{"compound": "RuNaF6", "space_group": "R-3", "method": "r2SCAN", "magnetic moment [Bohr magnetons per atom]": 0.00}
{"compound": "Au2Cs5OI", "space_group": "Immm", "method": "r²SCAN with spin–orbit coupling", "SOC-induced valence-band spin splitting [meV]": 0.00, "linear-in-k valence-band spin-splitting parameter [eV Å]": 0.00, "conduction-band spin splitting [meV]": 0.00, "k-linear conduction-band spin-splitting coefficient [eV Å]": 0.00}
{"compound": "SnBa3O5", "space_group": "I4/mcm", "method": "r²SCAN with spin–orbit coupling", "SOC-induced valence-band spin splitting [meV]": 0.00, "linear-in-k valence-band spin-splitting parameter [eV Å]": 0.00, "conduction-band spin splitting [meV]": 0.00, "k-linear conduction-band spin-splitting coefficient [eV Å]": 0.00}
{"compound": "SnOHCl", "space_group": "C2/m", "method": "r²SCAN+rVV10", "electron effective mass m* [m₀]": 0.42}